Computed values

We ran r²SCAN on S substituting for W at the tetragonal WSi2(110)/N-terminated TiN(111) coincidence interface (most stable site, solute coverage 1 atom per 0.71 nm², 4:9 coincidence cell, 0.2° rotation, TiN strained 1.2% and 0.4%) (remark: an idealized interface, with no sites tried inside the TiN) and found that its closest S-Si separation at the solute atom is 2.16 angstrom, its closest S-W separation at the solute atom is 2.48 angstrom, its closest S-N separation at the solute atom is 2.56 angstrom, its q_Bader of the S solute is -1.28 e and its Voronoi volume of the S solute is 15.9 Å³.
We ran r²SCAN on S substituting for Si at the (211) twin boundary in C11b WSi2 (most stable site, one solute atom per 0.85 nm²) and found that its closest S-Si separation at the solute atom is 2.28 angstrom, its closest S-W separation at the solute atom is 2.50 angstrom, its q_Bader of the S solute is -1.10 e and its Voronoi volume of the S solute is 14.1 Å³.